Simulation summary

* Ti2CrPt(100) slab (#123), top layer a half layer of Ti, then CrPt: r2SCAN mean in-plane tensile surface stress 2.5 N/m
* Cd0.625Zn0.375Te (#186), random alloy: r2SCAN+rVV10 energy of mixing 9.4 meV/atom, interaction parameter Ω 0.081 eV per shared site, D_calc 5.76 g cm⁻³, (V − V_Vegard)/V_Vegard -0.2 %